Computed values

HSE06 hybrid DFT run on PbMgPuO6 (P-31c) finished: theoretical VBM–CBM gap = 0.0 eV
HSE06 hybrid DFT run on Rb2Ag2TiSe4 (C222) finished: theoretical VBM–CBM gap = 2.1 eV
r2SCAN+rVV10 run on C14H12ClCoN11 (P21) finished: theoretical VBM–CBM gap = 1.8 eV
r2SCAN meta-GGA run on CsCrOsO6 (P312) finished: theoretical VBM–CBM gap = 0.3 eV
HSE06 hybrid DFT run on K2NaSbCl6 (P21/c) finished: theoretical VBM–CBM gap = 4.2 eV
HSE06 hybrid DFT run on Sr8AgBi5 (I-4) finished: theoretical VBM–CBM gap = 1.1 eV
HSE06 hybrid DFT run on Cs3RbW2S8 (P-3m1) finished: theoretical VBM–CBM gap = 3.0 eV
HSE06 hybrid DFT run on Sr2CoO3Cl (P21/m) finished: theoretical VBM–CBM gap = 2.9 eV
HSE06 hybrid DFT run on KLi2PaBr8 (C2/m) finished: theoretical VBM–CBM gap = 2.6 eV
HSE06 hybrid DFT run on LiLuIn2F6 (Fm-3m) finished: theoretical VBM–CBM gap = 4.0 eV
HSE06 hybrid DFT run on C13H16N2O2 (Cc) finished: theoretical VBM–CBM gap = 4.0 eV
HSE06 hybrid DFT run on PbTcCl6 (C2/m) finished: theoretical VBM–CBM gap = 2.8 eV